Calculations on ordered MnS0.5Se0.5 in No. 166 (+2.4% biaxial strain parallel to (11-20)) with PBEsol (remark: not the ground state) yield a magnetization M of 2.13 Bohr magnetons per atom.